{"compound": "Si", "system": "zinc substitutional adjacent to a tellurium substitutional, charge +1, spin 1/2, about Cs symmetry, nucleus: Si with 4 Si at 2.35 to 2.36 Å, 3.79 Å from the atom with the most spin, mean of 2 alike", "method": "DD-PBE0 on HSE06 geometries", "remark": "probably depends on the cell's size; the isotropic part lacks core polarization", "²⁹Si isotropic hf coupling (A_xx + A_yy + A_zz)/3 [MHz]": -4.38, "b(²⁹Si) (A∥ = a + 2b) [MHz]": -2.81}